According to r2SCAN meta-GGA, the yttrium zirconium oxide Y2Zr3O9 (P-1, no. 2) has a computed energy gap of 4.34 eV.
At the HSE06 hybrid DFT level, the radium lutetium protactinium oxide Ra2LuPaO6 (Fm-3m, no. 225) shows a computed energy gap of 5.38 eV.
At the r2SCAN+rVV10 level, the barium magnesium tin sulfide BaMgSnS4 (I222, no. 23) shows a magnetic moment per atom of 0.00 Bohr magnetons per atom.
According to r2SCAN+rVV10, Hg2Sb2HBr (R3m, no. 160) has a ΔHf of 0.07 eV/atom.